First-principles data

cyclo-CCCHCHCHCH adsorbed on Rh(211) was studied in rev-vdW-DF2, where its shortest bond from adsorbate C to surface Rh equals 2.03 Å and its longest C-C bond length within the adsorbate equals 1.45 Å. Ga-site W with added F close to the a-Al₂O₃/a-InGaZnO₄ interface (2.4 Å into the a-InGaZnO₄ from interface 1) was studied in HSE06 (remark: one site in one model; shallow levels aren't counted; includes a wider rearrangement of the stack), where its stable charge across the gap of amorphous InGaZnO4 equals 2 e.